At the HISS level, near-interface trivalent germanium (two Ge back bonds, one O back bond), SiO2 on Ge(001) (0.6 Å into the Ge from interface 1, total charge 0, reaction: Ge• + NH3 → Ge-NH2 + H) (remark: one path at one site in one model; the bonds that change differ from those named; the released atom ends up bonded, not free; not checked against measurements) shows a barrier height for the reverse reaction of 0.39 eV.
According to HSE06-D3(BJ)//r2SCAN+rVV10, the etch step H2O2(g) → H2O (near the surface, with no covalent bond to it) + O (on the site's neighbour Ge and a further Ge), with the surface's Ge-Ge parted (the first reaction of H2O2 near the Si-Ge back bond of (*Ge)(*GeH)(*Si)SiH) on H-terminated Si0.5Ge0.5(100)-(2×1) with one H per dimer atom (near the site: one Ge that starts bonded to Si at 2.40, Ge at 2.43, Ge at 2.45 and Ge at 2.45 Å, 1.22 nm² cell) (remark: r2SCAN+rVV10 missed its lab check on barriers; a structure isn't fully relaxed; another bond may react more easily; its electronic state is in doubt; one random arrangement of the alloy) has an energy barrier for the reverse reaction of 1.99 eV.
According to RPBE//r2SCAN+rVV10, the reaction N-H* + SiMe3Cl → N-SiMe3* + HCl (first ligand exchange) on β-Si3N4(0001) bearing 6.0 NH2 groups and 6.0 NH groups per nm² (periodic surface cell, 1.50 nm²) (remark: r2SCAN+rVV10 missed its lab check on barriers) has a barrier of the reverse reaction, largest rise from a local minimum to a saddle point of 0.74 eV.
According to HSE06-D3(BJ)//r2SCAN+rVV10, the reaction Zr(NMe2)4 → Zr(NMe2)3* + NMe2* (dissociative adsorption) on anatase TiO2(101), bare (slab area 1.16 nm² per cell) (remark: r2SCAN+rVV10 missed its lab check on barriers; a higher saddle may lie on the way; crowded by its periodic images; the saddle covers only a later part of the step; the saddle covers only part of the step) has a backward energy barrier of 0.04 eV.
At the HSE06-D3(BJ)//r2SCAN+rVV10 level, the reaction N2H4(g) → NH2* + NH2* (dissociative adsorption; NH2 goes to the Al atom and NH2 to the N atom) at two bonded surface atoms (bare Al and bare N) on clean (10-10) surface of AlN (periodic surface cell, 1.23 nm²) (remark: r2SCAN+rVV10 missed its lab check on barriers; a lower path may exist; a spin crossing wasn't calculated; one fragment hasn't reached its own site; other bonds change too) shows an activation energy for the back reaction of 1.78 eV.
At the RPBE//r2SCAN+rVV10 level, the etch step (*Ge)GeBr3 + F(g) → *Ge• + GeBr3F(g) (F• breaking the last Ge-Ge back bond; once the site has reacted with 2 Br2) on Br-terminated Ge(100)-(2×1), one Br per dimer atom (1.28 nm^2 surface supercell) (remark: r2SCAN+rVV10 missed its lab check on barriers; includes the strain of a crowded layer; other bonds change too; semilocal DFT tends to lower or remove radicals' barriers) shows a barrier for the reverse step, starting from the adsorbed products of 6.07 eV and a maximum energy climb along the path through desorption, from any state to a later one of 0.08 eV.
At the RPBE level, an N dangling-bond defect (two Si back bonds) near the nitrogen-incorporated SiO2/Si(110) interface (0.3 Å into the amorphous SiO2 from interface 2, total charge 0, reaction: N-H → bare N + H on a nearby anion) (remark: one path at one site in one model; the end is hardly a minimum; not checked against measurements) shows a barrier height for the reverse reaction of 0.04 eV and a reaction energy ΔE_r (E_FS − E_IS) of 2.10 eV.
At the rev-vdW-DF2//r2SCAN+rVV10 level, the reaction O-H* + ZnMe2 → O-ZnMe* + CH4 (first ligand exchange) on hydroxylated wurtzite ZnO(0001) with 5.6×10¹⁴ cm⁻² bridging OH groups (periodic surface cell, 1.08 nm²) (remark: r2SCAN+rVV10 missed its lab check on barriers; a higher saddle may lie on the way; the polar slab has an unscreened field; the saddle covers only a later part of the step; the saddle covers only part of the step) shows a ΔE‡_rev (adsorbed products) of 0.93 eV.